[rev-vdW-DF2] orthorhombic Hf3TaN4 [Pmm2], [100] axis strained uniaxially by +1.5%: DOS within ~0.2 eV of EF = 0.311 states/eV per atom
[LDA+SOC] La2AgSi [Fm-3m]: DOS within ~0.2 eV of EF = 1.016 states/eV per atom, mean magnitude of the group velocity on the Fermi surface = 2.271 10⁵ m/s
[revTPSS] NbRh2Zn [I4/mmm]: DOS within ~0.2 eV of EF = 0.385 states/eV per atom, mean magnitude of the group velocity on the Fermi surface = 5.696 10⁵ m/s
[HSE] TiTa3N4 [P-6m2], on the lattice of TiMo3N4: DOS within ~0.2 eV of EF = 0.293 states/eV per atom
[GGA-PBEsol] Mo4C3Si [Pmm2]: DOS within ~0.2 eV of EF = 0.344 states/eV per atom
[GGA-PBEsol] K2SnSTe2 [P3m1]: DOS within ~0.2 eV of EF = 0.659 states/eV per atom, elastic constant C11 = 27.60 GPa, elastic constant C12 = 27.47 GPa, elastic constant C13 = 18.64 GPa, elastic constant C33 = 55.80 GPa, elastic constant C44 = 16.85 GPa
[GGA-PBEsol] Zn7P [Fm-3m]: DOS within ~0.2 eV of EF = 0.299 states/eV per atom
[GGA-PBEsol] cubic Rh2CuSn [Fm-3m], cell parameters taken from Rh2CuGe: DOS within ~0.2 eV of EF = 0.341 states/eV per atom, mean magnitude of the group velocity on the Fermi surface = 5.692 10⁵ m/s